First-principles data

| formula | space group | case | functional | surface energy per unit area [J/m^2] |
|---|---|---|---|---|
| Mn7F16 | R-3 | (02-21) surface | r2SCAN+U | 0.6 |
| triclinic CNS2F5 | P-1 | (110)-oriented surface | r2SCAN+rVV10 | 0.1 |
| BaMg4Si3 | P4/mmm | (113) surface | DFT-r2SCAN | 0.9 |
| cubic Rb2Pb2O3 | I2_13 | (100)-oriented surface | DFT-r2SCAN | 0.4 |
| Mn2Al5 | P63/mmc | (0001) surface | DFT-r2SCAN | 1.6 |
| cubic Ta6AlSb | Pm-3 | (110)-oriented surface | DFT-r2SCAN | 2.2 |
| orthorhombic SrIr2In5 | Immm | (031)-oriented surface | DFT-r2SCAN | 0.9 |
| orthorhombic AgCu2PS4 | Pmn2_1 | (010)-oriented surface | DFT-r2SCAN | 0.2 |